{"formula": "SiGe (Ge fraction 0.875)–SiSn (Sn fraction 0.125) heterointerface grown on Si(001)", "xc": "HSE06 with spin–orbit coupling", "electron barrier from the first layer into the second [eV]": -0.360, "hole barrier from the first layer into the second [eV]": 0.426, "calculated first layer's gap [eV]": 0.534, "calculated second layer's gap [eV]": 0.600}
{"formula": "AlGaN (Al fraction 0.625)–AlGaN (Al fraction 0.75) heterointerface grown on Al0.3125Ga0.6875N(0001)", "xc": "HSE06 with spin–orbit coupling", "electron barrier from the first layer into the second [eV]": 0.187, "calculated first layer's gap [eV]": 4.46, "calculated second layer's gap [eV]": 4.70}
{"formula": "In0.0625Ga0.9375As0.625Sb0.375/Al0.9375Ga0.0625As on GaAs(001)", "xc": "HSE06 with spin–orbit coupling", "electron barrier from the first layer into the second [eV]": 0.0560, "hole barrier from the first layer into the second [eV]": 1.14, "calculated first layer's gap [eV]": 0.772, "calculated second layer's gap [eV]": 1.97}
{"formula": "InAs–Al0.6875Ga0.3125As0.25Sb0.75 heterointerface grown on InP(001)", "xc": "HSE06 with spin–orbit coupling", "electron barrier from the first layer into the second [eV]": 1.15, "hole barrier from the first layer into the second [eV]": -0.248, "calculated first layer's gap [eV]": 0.319, "calculated second layer's gap [eV]": 1.22}
{"formula": "InGaAs (In fraction 0.375)–AlP heterointerface grown on GaAs(001)", "xc": "HSE06 with spin–orbit coupling", "electron barrier from the first layer into the second [eV]": 0.00902, "hole barrier from the first layer into the second [eV]": 1.05, "calculated first layer's gap [eV]": 0.823, "calculated second layer's gap [eV]": 1.89}
{"formula": "NaNbO3–NaSbO3 heterointerface grown on NaTa0.5Sb0.5O3(001)", "xc": "a dielectric-dependent hybrid with spin–orbit coupling", "remark": "this method failed a lab check: barrier for electrons", "electron barrier from the first layer into the second [eV]": -0.574}
{"formula": "In0.5Al0.0625Ga0.4375As–AlAsSb (Sb fraction 0.5625) heterointerface grown on InP(001)", "xc": "HSE06 with spin–orbit coupling", "electron barrier from the first layer into the second [eV]": 0.830, "hole barrier from the first layer into the second [eV]": -0.0924, "calculated first layer's gap [eV]": 0.742, "calculated second layer's gap [eV]": 1.48}
{"formula": "GaAsSb (Sb fraction 0.5)–In0.0625Al0.875Ga0.0625As heterointerface grown on In0.05Ga0.95As(001)", "xc": "HSE06 with spin–orbit coupling", "electron barrier from the first layer into the second [eV]": -0.0469, "hole barrier from the first layer into the second [eV]": 1.13, "calculated first layer's gap [eV]": 0.863, "calculated second layer's gap [eV]": 1.95}
{"formula": "InGaAs (In fraction 0.4375)–GaAsSb (Sb fraction 0.0625) heterointerface grown on GaAs(001)", "xc": "HSE06 with spin–orbit coupling", "electron barrier from the first layer into the second [eV]": 0.298, "hole barrier from the first layer into the second [eV]": 0.0508, "calculated first layer's gap [eV]": 0.784, "calculated second layer's gap [eV]": 1.13}
{"formula": "In0.875Ga0.125As/AlSb on GaSb(110)", "xc": "HSE06 with spin–orbit coupling", "electron barrier from the first layer into the second [eV]": 1.46, "hole barrier from the first layer into the second [eV]": -0.200, "calculated first layer's gap [eV]": 0.177, "calculated second layer's gap [eV]": 1.43}
{"formula": "SiGe (Ge fraction 0.0625)–SiGe (Ge fraction 0.625) heterointerface grown on Si0.625Ge0.375(001)", "xc": "HSE06 with spin–orbit coupling", "electron barrier from the first layer into the second [eV]": 0.419, "hole barrier from the first layer into the second [eV]": -0.435, "calculated first layer's gap [eV]": 0.892, "calculated second layer's gap [eV]": 0.876}
{"formula": "In0.1875Ga0.8125As0.25Sb0.75/In0.1875Al0.8125Sb on GaSb(001)", "xc": "HSE06 with spin–orbit coupling", "electron barrier from the first layer into the second [eV]": 0.777, "hole barrier from the first layer into the second [eV]": 0.217, "calculated first layer's gap [eV]": 0.313, "calculated second layer's gap [eV]": 1.31}
{"formula": "InGaAs (In fraction 0.6875)–InAs heterointerface grown on In0.75Al0.25As(001)", "xc": "HSE06 with spin–orbit coupling", "electron barrier from the first layer into the second [eV]": -0.0399, "hole barrier from the first layer into the second [eV]": -0.0494, "calculated first layer's gap [eV]": 0.405, "calculated second layer's gap [eV]": 0.316}
{"formula": "In0.625Al0.25Ga0.125As–In0.1875Al0.8125As0.8125Sb0.1875 heterointerface grown on InP(001)", "xc": "HSE06 with spin–orbit coupling", "electron barrier from the first layer into the second [eV]": 0.665, "hole barrier from the first layer into the second [eV]": 0.101, "calculated first layer's gap [eV]": 0.924, "calculated second layer's gap [eV]": 1.69}
{"formula": "ZnCdS (Zn fraction 0.5)–InAlP (In fraction 0.125) heterointerface grown on GaAs(110)", "xc": "HSE06 with spin–orbit coupling", "remark": "this method failed a lab check: barrier for electrons", "electron barrier from the first layer into the second [eV]": 0.340}
{"formula": "CdTe/Zn0.25Mg0.75Te on Cd0.6875Mg0.3125Te(001)", "xc": "HSE06 with spin–orbit coupling", "electron barrier from the first layer into the second [eV]": 0.771, "hole barrier from the first layer into the second [eV]": 0.457, "calculated first layer's gap [eV]": 1.26, "calculated second layer's gap [eV]": 2.49}
{"formula": "NaNb0.75Sb0.25O3–NaSbO3 heterointerface grown on SrTiO3(001)", "xc": "a dielectric-dependent hybrid with spin–orbit coupling", "remark": "this method failed a lab check: barrier for electrons", "electron barrier from the first layer into the second [eV]": -0.847}
{"formula": "InGaAs (In fraction 0.625)–AlAsSb (Sb fraction 0.3125) heterointerface grown on In0.375Al0.625As(001)", "xc": "HSE06 with spin–orbit coupling", "electron barrier from the first layer into the second [eV]": 0.843, "hole barrier from the first layer into the second [eV]": 0.197, "calculated first layer's gap [eV]": 0.557, "calculated second layer's gap [eV]": 1.60}
{"formula": "Si0.5Ge0.40625Sn0.09375/Si on Si0.875Ge0.125(001)", "xc": "HSE06 with spin–orbit coupling", "electron barrier from the first layer into the second [eV]": -0.198, "hole barrier from the first layer into the second [eV]": 0.692, "calculated first layer's gap [eV]": 0.553, "calculated second layer's gap [eV]": 1.05}
{"formula": "In0.25Ga0.75As0.4375P0.5625/AlAs on GaAs(001)", "xc": "HSE06 with spin–orbit coupling", "electron barrier from the first layer into the second [eV]": 0.0325, "hole barrier from the first layer into the second [eV]": 0.341, "calculated first layer's gap [eV]": 1.60, "calculated second layer's gap [eV]": 1.97}
{"formula": "InGaAs (In fraction 0.5)–InAlAs (In fraction 0.625) heterointerface grown on InP(001)", "xc": "HSE06 with spin–orbit coupling", "electron barrier from the first layer into the second [eV]": 0.335, "hole barrier from the first layer into the second [eV]": 0.162, "calculated first layer's gap [eV]": 0.652, "calculated second layer's gap [eV]": 1.15}
{"formula": "AlPSb (Sb fraction 0.0625)–GaAsP (P fraction 0.125) heterointerface grown on GaP(001)", "xc": "HSE06 with spin–orbit coupling", "electron barrier from the first layer into the second [eV]": 0.651, "hole barrier from the first layer into the second [eV]": -0.829, "calculated first layer's gap [eV]": 1.74, "calculated second layer's gap [eV]": 1.56}
{"formula": "In0.4375Ga0.5625As0.625P0.375–In0.5Al0.375Ga0.125P heterointerface grown on GaAs(001)", "xc": "HSE06 with spin–orbit coupling", "electron barrier from the first layer into the second [eV]": 0.384, "hole barrier from the first layer into the second [eV]": 0.616, "calculated first layer's gap [eV]": 1.20, "calculated second layer's gap [eV]": 2.20}
{"formula": "GeSn (Sn fraction 0.09375)–Si heterointerface grown on Si0.71875Ge0.28125(001)", "xc": "HSE06 with spin–orbit coupling", "electron barrier from the first layer into the second [eV]": -0.503, "hole barrier from the first layer into the second [eV]": 1.11, "calculated first layer's gap [eV]": 0.329, "calculated second layer's gap [eV]": 0.940}